Compound  Case  Theory  Remark  Distance d between the Ge at the site of attack and the leaving Ge [angstrom]  Distance between the attacked Ge and the O of the molecule [angstrom]  O(molecule)–H(transferred) distance [angstrom]  Interatomic distance between the departing Ge and the migrating H [angstrom]
GeSe glass  reaction Ge-Ge + CH3OH → Ge-OCH3 + H-Ge of one molecule with one Ge-Ge bond, IS with molecule adjacent, typical 2.72 Å Ge–Ge bond with attacked Ge (2 Se, 1 Ge) and leaving Ge (2 Se, 2 Ge, angles to the bond 114°, 115°, 127°)  r2SCAN+rVV10  a learned potential made the glass  2.63  2.10  1.00  4.35